Q: What does r2SCAN on HSE06 geometries give for the C–Y complex (C_O–Y_Hf) in monoclinic HfO2 [P21/c] (charge 0, spin 1/2, on the O site with 3 Hf at a mean 2.08 Å, about C1 symmetry, nucleus: Hf with 6 O at 2.07 to 2.27 Å and 1 C at 2.23 Å, 2.23 Å from the atom with the most spin) (remark: the isotropic part lacks core polarization)?
A: The isotropic ¹⁷⁷Hf hyperfine coupling a is -26.4 MHz and the axial ¹⁷⁷Hf hyperfine coupling b (A∥ = a + 2b) is 1.01 MHz.